Simulation summary

According to HSE06 hybrid DFT, interstitial As in MgZn7Se8 (F-43m) (an ordered alloy) (remark: a lower state may be missing; a further charge may be stable; this method missed its lab check) has a q_min (lowest stable charge state) of -1 e.
According to r2SCAN-D4/SMD//B3LYP-D4, Ge–Si bond cleavage in GeH2(OH)-SiH3 (a cluster model of SiGe) by aqueous F⁻ in the presence of NH4⁺ (microsolvated by 3 additional H2O, c(preassociated etchant) = 1 mol/L, associative path) (remark: this method missed its lab check; the change with temperature is unreliable; ωB97M-V's barriers for Ge and SiGe are far above those from measured etch rates) has a lg(k/s⁻¹) per bond from Eyring theory at 80 °C and c(preassociated etchant) = 1 mol/L of -8.7.
According to rev-vdW-DF2//r2SCAN+rVV10, the etch step F(g) → F (on the site's own Si), with the surface's Si-Si parted (the first reaction of F• near the Si-Si dimer bond of (*Si)2(*SiF)SiF; biaxially strained by -2%) on Si(100)(2×1) with two F atoms per dimer (one on each Si) (periodic slab with a lateral area of 1.14 nm²) (remark: r2SCAN+rVV10 missed its lab check on barriers; a barrierless path may exist; another bond may react more easily; semilocal DFT tends to lower or remove radicals' barriers; the etchant has already bound at the start; the saddle may be that of another motion) has a forward barrier from the starting geometry of the path of 0.35 eV and a ΔETS vs. isolated reactants of -3.31 eV.
At the r2SCAN molecular dynamics level, the recoil ejection of O from the surface of pristine (-111) facet of m-HfO2 (13.7 eV primary knock-on atom O, 1.94 Å deeper than the outermost atom, 4 O–Hf bonds to the slab, directed along the normal toward vacuum, 1.31 nm² cell, 0 K, one simulation) shows an elevation of O relative to its starting height at an elapsed time of 41.61 fs of 3.53 Å, an elevation of O relative to its starting height at an elapsed time of 51.84 fs of 4.03 Å, an elevation of O relative to its starting height at an elapsed time of 63.24 fs of 4.52 Å and an elevation of O relative to its starting height at an elapsed time of 75.54 fs of 5.00 Å.
According to LAK + defect scattering theory, a pair made of a carbon interstitial and a titanium vacancy in intermetallic Al3Ti (I4/mmm) (D0₂₂ phase) (remark: not checked against measurements; probably only metastable against splitting into two defects) has an orientationally averaged specific residual resistivity (dilute limit) of 34.5 μΩ cm per at.%.
According to HSE06 ΔSCF on r2SCAN+rVV10 geometries, a Si atom (bonded to O and 3 C) of intact adsorbed SiMe3(OMe) on bare monoclinic-phase ZrO2 (-111) substrate (surface concentration Γ = 0.75 nm⁻²) (remark: its lab check passed, but had no case like this; at best metastable, as a reacted form is lower) has a BE(Si 2p3/2) relative to E_vac of the surface prior to adsorption (single-line experimental calibration) of 106.71 eV.
According to HSE06 hybrid DFT, As on Ga's site next to Be on Ga's site in zinc-blende GaAs (F-43m) (charge 0, spin 1/2, about Cs symmetry, nucleus: Ga with 4 As at 2.45 to 2.46 Å, 14.16 Å from the atom with the most spin) (remark: the isotropic part lacks core polarization) has a gallium-69 hyperfine parameter along the principal axis of weakest coupling of 30.3 MHz, a ⁶⁹Ga A-tensor eigenvalue of intermediate magnitude of 31.4 MHz and a gallium-69 hyperfine parameter along the principal axis of strongest coupling of 31.8 MHz.
At the r2SCAN meta-GGA level, polar orthorhombic (Pca21) HfO2 with V on 12.5% of the cation sites and N on 6.25% of the anion sites (stress-free, one quasi-random Hf28V4O60N4 cell) shows an average low-frequency dielectric constant at constant strain of 25.9, a static dielectric constant for E ∥ a (long axis), clamped cell of 20.0, an ε22(0), electronic plus ionic, at fixed strain of 28.5 and a static dielectric constant parallel to the polarization axis c at constant strain of 29.3.
At the harmonic transition-state theory on optB88-vdW//rev-vdW-DF2 level, the conversion of adsorbed H2O2 and adsorbed chlorine into adsorbed OOH and adsorbed HCl on Co(0001) (remark: the same calculation in rev-vdW-DF2 missed its lab check on barriers; only an estimate, as no saddle converged; a reactant or product has no intact minimum) shows a log10 of the site-normalized forward rate constant in s⁻¹ at unit coverages, 200 °C of 1.8, a log10 of the site-normalized forward rate constant in s⁻¹ at unit coverages, 300 °C of 3.7 and a log10 of the site-normalized forward rate constant in s⁻¹ at unit coverages, 400 °C of 5.1.
According to HSE06 hybrid DFT, Zn_Hf in free-standing monolayer 1T-HfS2 (remark: such sites, shapes and spins missed their lab check) has a μ_spin, net, at charge -2 of 0.0 μ_B, a distance from Zn to the nearest S atom, charge state q = -2 of 2.59 Å and a Bader charge of the Zn atom in charge state -2 of 1.07 e.
According to r2SCAN on HSE06 geometries, gallium-site platinum in zincblende GaP (charge +1, spin 1, about Cs symmetry, nucleus: Ga with 4 P at 2.35 to 2.38 Å, 3.9 Å from the atom with the most spin) (remark: the ground state is unsure) has a net unpaired spin inside the atomic Voronoi polyhedron of 0.025 electrons.
According to a mean-field microkinetic model on rev-vdW-DF2 (worse than guessing on published processes), thermal ALD of Ru on Ru(0001) from Ru(dmpd)2, then NH3, then H2 (doses: 10 Pa for 2 s then 100 Pa for 10 s then 100 Pa for 10 s, with 5 s purges, dmpd: 2,4-dimethylpentadienyl) (remark: this model missed its lab check; the model has no sink for the precursor's carbon, so any that stays limits growth; no growth of Ru, with solid C favoured; that may be false, as this functional puts deposition too far uphill) has a net Ru gain per ALD cycle at a substrate temperature of 100 °C of 0.059 atoms/nm².
At the PBEsol ΔSCF on HSE06 geometries level, an N atom (bonded to 1 H at 1.01 Å and 2 Si at 1.70 to 1.74 Å; 5.1 Å from the defect's centre; 2.9 Å into the amorphous Si3N4 from the other interface) at an N vacancy (charge -3; 5.8 Å into the amorphous Si3N4 from the interface) in a stack of Si3N4 with an overlayer of SiO2 (remark: atoms' shifts narrowly missed their lab check; one small model of the interface; atoms move off their sites; a lower structure may be missing) shows a nitrogen 1s binding energy minus its average over the interior of the amorphous Si3N4 lacking the defect of -0.33 eV, an initial-state part of ΔEB(N 1s) w.r.t. the mean EB of interior sites in amorphous Si3N4 with the defect absent of -0.72 eV and a screening contribution to the N 1s binding-energy shift with respect to the average inside the a-Si3N4 without the defect of 0.39 eV.
At the transition-state theory on r2SCAN+rVV10 level, the etch step (*Ge)2(*GeBr)GeBr + H2O(g) → (*Ge)2GeBr(OH) + *GeHBr (H2O breaking the Ge-Ge dimer bond) on Ge(100)(2×1) with two Br atoms per dimer (one on each Ge) (periodic slab with a lateral area of 1.28 nm²) (remark: this method missed its lab check on barriers) shows a log10 of the reaction rate per free site in s⁻¹ from the gas phase at 1 Torr and 25 °C of -18.4, a log10 of the reaction rate per free site in s⁻¹ from the gas phase at 1 Torr and 250 °C of -9.7, a log10 of the reaction rate per free site in s⁻¹ from the gas phase at 1 Torr and 600 °C of -4.9, a log₁₀ of the surface reaction rate constant k (s⁻¹) from the adsorbed state at 25 °C of -15.9, a log₁₀ of the surface reaction rate constant k (s⁻¹) from the adsorbed state at 250 °C of -3.9 and a log₁₀ of the surface reaction rate constant k (s⁻¹) from the adsorbed state at 600 °C of 2.5.
At the r2SCAN on HSE06 geometries level, silicon-site silver in alpha-quartz SiO2 (charge +1, spin 1, about C1 symmetry, nucleus: O with 2 Si at 1.60 to 1.62 Å, 2.54 Å from the atom with the most spin) (remark: a lower, rearranged state exists; may be spin-contaminated; in a test radical the isotropic part was over 25% off the all-electron value) shows an isotropic ¹⁷O HFCC of -3.77 MHz and an anisotropic part b of the ¹⁷O hyperfine interaction (A∥ = a_iso + 2b) of -8.72 MHz.
According to PBE0-D3(BJ)//ωB97X-D3(BJ), an intermediate of the gas-phase ligand exchange VOCl3 + Al(N(CH3)2)3 → VO(N(CH3)2)Cl2 + Al(N(CH3)2)2Cl (singlet, with both the old and the new bonds) (remark: not checked against measurements) has a relative enthalpy at 298 K (vs. separated reactants) of -129.8 kJ mol⁻¹.
According to B2GP-PLYP-D3(BJ)//ωB97X-D3(BJ), the gas-phase dissociative electron attachment e⁻ + NbCl4(OtBu) → NbCl3(OtBu)⁻ + Cl (remark: not checked against measurements) has a reaction threshold energy from thermochemistry at 0 K of 1.64 eV.
According to ωB97M-V/SMD//B3LYP-D4, neutral aqueous hydrolysis of Zn(OH)(H2O)2–SeH (a cluster mimicking ZnSe) at the Zn–Se bond (hydrolyzed in pure water, 3 more waters included explicitly) (remark: this method missed its lab check; includes the metal's uptake of water; the metal may hold too few waters) has an electronic energy of the entrance-channel complex relative to the separated-reactant asymptote of -69.3 kJ mol⁻¹, a transition-state electronic energy for Zn–Se bond cleavage relative to separated reactants of -16.7 kJ mol⁻¹ and an electronic energy change from the isolated reactants to the product complex of -19.4 kJ mol⁻¹.
According to LAK on r2SCAN geometries, a Ga atom (bonded to 4 O; 3.26 Å from the defect) at an O vacancy (charge +2; the missing O was bonded to 1 In and 2 Ga; nearest metals In at 1.9 Å, Ga at 2.5 Å, Ga at 2.6 Å, Ga at 3.0 Å and Ga at 3.3 Å) in a-InGaZnO (In:Ga:Zn = 2:3:1) (remark: such values missed their lab check; a learned potential made the glass) has a quadrupole interaction constant C_Q of the ⁷¹Ga nucleus of 13.7 MHz.
According to HSE06 hybrid DFT, the V_Ga-H complex near the interface of Al2O3 on As-terminated In0.5Ga0.5As(001) (top interface Al2O3/In0.5Ga0.5As(001) with As termination, no. 1, 5.4 Å on the In0.5Ga0.5As side) (remark: one site in one model; shallow levels aren't counted; includes a wider rearrangement of the stack) has a stable charge state at the VBM of In0.5Ga0.5As of 2 e and an equilibrium charge state with EF at the conduction band edge of In0.5Ga0.5As of -2 e.
According to DD-PBE0 on r2SCAN geometries, an extra Ag atom in amorphous Zn2SiO4 (charge +2, Fermi level at mid-gap, mean over cells' lowest sites) (remark: not checked against measurements; a learned potential made the glass) has an incorporation energy relative to an isolated Ag atom of -0.69 eV.
At the r2SCAN meta-GGA level, a Zn atom (bonded to 4 O; 2.69 Å from the defect) at interstitial H (charge +1; as a hydroxyl; nearest metals Zn at 2.3 Å, Zn at 2.4 Å, Zn at 2.5 Å, In at 2.6 Å and Zn at 2.7 Å) in amorphous In-Zn oxide (In:Zn = 1:2) (remark: such values missed their lab check; a learned potential made the glass; includes a lasting rearrangement of the glass) shows a ⁶⁷Zn quadrupole coupling constant (C_Q) of 9.5 MHz and an EFG tensor asymmetry of 0.76.
According to DD-PBE0 on HSE06 geometries, a pair made of carbon-site boron and silicon-site vanadium in 4H-SiC (P63mc) (4H polytype, charge -1, spin 1/2, on the quasi-cubic site of C and the quasi-cubic site of Si, about Cs symmetry, nucleus: C with 3 Si at 1.85 to 1.86 Å and 1 V at 1.97 Å, 1.97 Å from the atom with the most spin, mean of 2 alike) (remark: a mean over unlike nuclei or directions; sensitive to the k-mesh) has an A_iso(¹³C) of -15.2 MHz, a dipolar ¹³C hyperfine coupling constant T (A∥ = a_iso + 2T) of 0.70 MHz and a net unpaired spin inside the atomic Voronoi polyhedron of -0.003 electrons.
At the r2SCAN on HSE06 geometries level, titanium-site cobalt in tetragonal SrTiO3 (I4/mcm) (charge 0, spin 1/2, about C1 symmetry, nucleus: O with 1 Co at 1.83 Å, 1 Ti at 2.13 Å and 4 Sr at 2.63 to 2.79 Å, 1.83 Å from the atom with the most spin) (remark: some of the distortion may be the host's own; in a test radical the isotropic part was over 25% off the all-electron value) shows an isotropic ¹⁷O HFCC of -9.86 MHz and an anisotropic part b of the ¹⁷O hyperfine interaction (A∥ = a_iso + 2b) of -15.5 MHz.
According to r2SCAN-D4/SMD//B3LYP-D4, the aqueous cleavage of the Ge-O bond of GeH(GeH3)2-OH (a cluster model of germanium) by water (associative route in pure H₂O, 3 explicit waters in addition to the reactants) (remark: this method missed its lab check; in ωB97M-V/SMD it lies below a neighboring minimum, so is no barrier from that side) has a first transition-state Gibbs energy referenced to infinitely separated reactants (germanium–oxygen bond formation and 2 hydrogen transfers, 25 °C) of 86.2 kJ mol⁻¹ and a free energy of the second transition state (Ge–O bond breaking and 2 hydrogen transfers) with respect to the isolated reactants at 25 °C of 86.1 kJ mol⁻¹.
According to r2SCAN+rVV10, Ru at the coherently matched interface of an h-BN bilayer with Cu(111) (solute coverage 1 atom per 0.66 nm², 1:1 coincidence cell, 0° rotation, BN strained 0.7% and 0.7%) (remark: the same calculation in r2SCAN missed its lab check; an idealized interface, with no sites tried inside the BN) has a Rice-Wang strengthening energy per solute atom (positive = strengthening, negative = embrittling), solute remaining on the Cu surface of 0.01 eV and a change in work of separation per unit area (solute on the Cu fracture surface) of 0.00 J/m².
At the ωB97M-V/SMD//B3LYP-D4 level, the aqueous cleavage of the In-O bond of In(OH)2(H2O)-OZn(OH)(H2O)2 (a cluster model of an oxide of In, Ga, Zn or Sn, such as IGZO or ITO) by acid hydrolysis with H3O⁺ (microsolvated by 3 additional H2O, c(etchant) = 1 mol/L, bond hydrolysis) (remark: this method missed its lab check; the metal has fewer neighbors than in many solids, so may react far more easily than its film; the metal may hold too few waters; ωB97M-V's barriers on metals are below measured ones; forms with a further bridge, which can be much lower, were left out) shows a gas-phase electronic contribution to the activation free energy at 25 °C of 15.8 kJ mol⁻¹, a continuum solvation contribution to the Gibbs energy of activation at 25 °C of 20.3 kJ mol⁻¹ and a ZPE contribution to ΔG‡ at 25 °C of -1.4 kJ mol⁻¹.
According to r2SCAN+rVV10, the etch step SF4(g) → F (on 1 Al) + SF3 (on 1 O) (SF4 breaking its S-F bond) on bare α-Al2O3(1-102) slab (periodic slab with a lateral area of 1.22 nm²) has a vibrational zero-point correction to the product energy with respect to the infinitely separated reactants of 0.01 eV.
According to transition-state theory on r2SCAN+rVV10, the reaction Si-O + HBr → Si-Br + H-O of one molecule with one Si-O bond in organosilicate glass (SiCOH) with one methyl group to three Si (modelled as Si30C10O55H30) (at one 1.63 Å bond picked as typical, with the attacked Si bonded to 3 O and 1 C, and the leaving O to 2 Si at an angle of 144° to the bond) (remark: not checked against measurements; the glass is a bond-switching model; the attacked bond doesn't fully break; a higher saddle may lie on the way; no tunnelling or back reaction) has a log₁₀(k0/s⁻¹) at 25 °C, with the zero-point term absorbed into the prefactor k0 of 11.1, a log10 of the reaction rate constant k in s⁻¹ at 400 °C, starting from the molecular precursor state beside the bond of 0.5, a log₁₀ of the pseudo-first-order rate constant per bond in s⁻¹, in equilibrium with gas at 1 bar and 400 °C of -7.0, a log₁₀(k0/s⁻¹) at 400 °C, with the zero-point term absorbed into the prefactor k0 of 11.8, a log10 of the reaction rate constant k in s⁻¹ at 900 °C, starting from the molecular precursor state beside the bond of 5.5 and a log₁₀ of the pseudo-first-order rate constant per bond in s⁻¹, in equilibrium with gas at 1 bar and 900 °C of -1.6.
At the rev-vdW-DF2 level, the reaction Al(C2H5)2(EtCp)* → Al(C2H5)2* + (EtCp)* on Al-terminated NiAl(100) (remark: this method missed its lab check) shows an Ea,app (from the gas-phase reactant) of -2.28 eV.
At the rev-vdW-DF2 level, Ni in place of one N atom 4.8 Å below the N-terminated ε-TaN(10-11) surface (remark: this method missed its lab check on pure metals) shows a substitution energy (Ni taken from ferromagnetic solid Ni, N returned to gaseous NH3 minus 3/2 H2) of 5.60 eV.
According to PBEsol on r2SCAN geometries, Nb on Ir's site in amorphous Ir45Ta55 (mean over sites) (remark: not checked against measurements; a learned potential made the glass; only 2 sites gave a value) has a site-substitution energy against elemental bulk Nb and Ir of 0.94 eV.